| crystal | space group | theory | result |
|---|---|---|---|
| La5Sn3Se | P63/mcm, no. 193 | LDA | ρ 7.00 g cm⁻³; energy above the lowest-energy combination of other phases -19 meV atom⁻¹; N(E_F) 0.85 per eV per atom |
| TlTa7Mo2N10 | P-6m2, no. 187 | r²SCAN+rVV10 | ρ 13.38 g cm⁻³; energy above the lowest-energy combination of other phases 75 meV atom⁻¹; cohesive energy E_c 7.14 eV per atom; N(E_F) 0.08 per eV per atom |
| InTeS | P21/c, no. 14 | r²SCAN+rVV10 | ρ 5.50 g cm⁻³; energy above the lowest-energy combination of other phases 58 meV atom⁻¹; cohesive energy E_c 3.24 eV per atom |
| CsBe2Al7V2O18 | R-3m | r2SCAN | ρ 3.64 g cm⁻³; cohesive energy E_c 6.14 eV per atom |
| Cs2C14As3 | P-1, no. 2 | r²SCAN+rVV10 | ρ 2.92 g cm⁻³; energy above the lowest-energy combination of other phases 49 meV atom⁻¹; cohesive energy E_c 6.35 eV per atom; N(E_F) 0.13 per eV per atom |
| Co9Ti3Si16B2O50 | P-1, no. 2 | r²SCAN+U+rVV10 | ρ 3.53 g cm⁻³; energy above the lowest-energy combination of other phases 103 meV atom⁻¹ |
| Zr4Pt13Au3 | Pmm2, no. 25 | r2SCAN | ρ 17.66 g cm⁻³; energy above the lowest-energy combination of other phases 19 meV atom⁻¹; cohesive energy E_c 6.20 eV per atom; N(E_F) 0.19 per eV per atom |
| filled skutterudite Co4SnSb12 | - | r2SCAN | ρ 7.90 g cm⁻³; energy above the lowest-energy combination of other phases 86 meV atom⁻¹; cohesive energy E_c 3.15 eV per atom; N(E_F) 0.36 per eV per atom |
| PbCu2O2 | C2/c, no. 15 | r2SCAN | ρ 8.09 g cm⁻³; energy above the lowest-energy combination of other phases 13 meV atom⁻¹; cohesive energy E_c 4.03 eV per atom |
| P4O6S | P21/c | r²SCAN+rVV10 | ρ 2.39 g cm⁻³; energy above the lowest-energy combination of other phases 128 meV atom⁻¹; cohesive energy E_c 4.68 eV per atom |
| Mo3Sb2O12 | Pbcn, no. 60 | r2SCAN | ρ 3.97 g cm⁻³; energy above the lowest-energy combination of other phases 60 meV atom⁻¹; cohesive energy E_c 5.14 eV per atom |
| Sc4Ta2C4O | P-3m1 | r2SCAN | ρ 7.14 g cm⁻³; cohesive energy E_c 7.24 eV per atom; N(E_F) 0.211 per eV per atom |
| Rb2SiBr4 | P21/m, no. 11 | r2SCAN | ρ 3.39 g cm⁻³; energy above the lowest-energy combination of other phases 139 meV atom⁻¹; cohesive energy E_c 2.97 eV per atom |
| V4CrRu6Te | I4/mmm | r2SCAN | ρ 8.75 g cm⁻³; energy above the lowest-energy combination of other phases 100 meV atom⁻¹; cohesive energy E_c 5.40 eV per atom; N(E_F) 0.73 per eV per atom |
| RbW5ReAsTe7 | P1, no. 1 | r2SCAN | ρ 9.04 g cm⁻³; energy above the lowest-energy combination of other phases 102 meV atom⁻¹; cohesive energy E_c 4.62 eV per atom; N(E_F) 0.37 per eV per atom |
| Zr5CSb3 | P63/mcm, no. 193 | PBEsol | ρ 7.95 g cm⁻³; energy above the lowest-energy combination of other phases -23 meV atom⁻¹; N(E_F) 0.73 per eV per atom |
| Ta3NbO4(AsO4)4 | P21, no. 4 | r2SCAN | ρ 4.94 g cm⁻³; energy above the lowest-energy combination of other phases 1 meV atom⁻¹; cohesive energy E_c 5.72 eV per atom |
| Ni2RuTaRe2O11F | Amm2, no. 38 | r2SCAN | ρ 8.23 g cm⁻³; energy above the lowest-energy combination of other phases 35 meV atom⁻¹; cohesive energy E_c 5.78 eV per atom; N(E_F) 0.12 per eV per atom |
| Mo2Si | I4/mcm, no. 140 | r2SCAN | ρ 8.44 g cm⁻³; energy above the lowest-energy combination of other phases 61 meV atom⁻¹; cohesive energy E_c 5.62 eV per atom; N(E_F) 0.72 per eV per atom |
| gadolinium oxytelluride | I4/mmm, no. 139 | r²SCAN+rVV10 | ρ 8.07 g cm⁻³; cohesive energy E_c 6.60 eV per atom |
| KCa6O6(O2) | P21/c | r2SCAN | ρ 3.21 g cm⁻³; energy above the lowest-energy combination of other phases 56 meV atom⁻¹; cohesive energy E_c 5.11 eV per atom; N(E_F) 0.09 per eV per atom |
| ThTiN2 | Pmmn, no. 59 | r2SCAN | ρ 9.49 g cm⁻³; cohesive energy E_c 6.82 eV per atom; N(E_F) 0.266 per eV per atom |
| double perovskite lanthanum zinc titanate | - | r2SCAN | ρ 6.54 g cm⁻³; energy above the lowest-energy combination of other phases -2 meV atom⁻¹; cohesive energy E_c 6.38 eV per atom |
| Sr2TaO3N | Immm, no. 71 | r2SCAN | ρ 6.76 g cm⁻³; energy above the lowest-energy combination of other phases 46 meV atom⁻¹; cohesive energy E_c 6.30 eV per atom |